Calculated properties

| formula | space group | theory | remark | result |
|---|---|---|---|---|
| LaAg₂BiS₄ | P2/m | HSE06 + SOC | - | intrinsic electron or hole concentration at 600 K 1.8e+15 cm⁻³; intrinsic electron or hole concentration at 900 K 1.3e+17 cm⁻³ |
| Hg₂SnSe₄ | I4̄ | r2SCAN+rVV10 and r2SCAN | - | orientationally averaged clamped-ion permittivity 9.52 |
| Cu₃N | Pm3̄m | HSE06 + SOC | - | thermoelectric power of the undoped crystal at 600 K with density-of-states scattering -330 μV K⁻¹; thermoelectric power of the undoped crystal at 900 K with density-of-states scattering -374 μV K⁻¹ |
| Sr3MgSiN4 | Pnna | r2SCAN meta-GGA | without LO-TO splitting | ω_max(Γ) 771 1/cm |